Computed values

* intermetallic Co4Cu, (110) film, ≈12-Å-thick layer, film plane {210} in the underlying cubic frame: HSE06 calculated electronic band gap 0.00 eV
* In3Ga3SSe5 (space group Cm), sheet, 1 layer: r²SCAN+D3(BJ) cleavage energy 0.26 J/m^2
* Mg3CdO4 (space group Pmn21), Sb substituting for Mg (site 1 of 2), 1 in 12: AM05 (remark: doubtful: it includes the strain energy of another functional's geometry) energy of substitution 4.93 eV
* lutetium palladium arsenide (LuPdAs) (space group P31m), substitutional Au on the Pd site, 1 of 9 replaced: MACE-MPA-0 (machine-learned potential) energy of substitution 1.02 eV